Calculated properties

compound & symmetry & method & n-type doping limit below the conduction band minimum [eV] & p-type Fermi level limit above E_v [eV] \\
\hline
Ba3ZnSb2O9 & P6_3/mmc & the study of doping limits (r2SCAN, against HSE06's band edges) & 0.37 & 1.43 \\
schiavinatoite (NbBO4) & - & the study of doping limits (r2SCAN, against HSE06's band edges) & -0.73 & 0.99 \\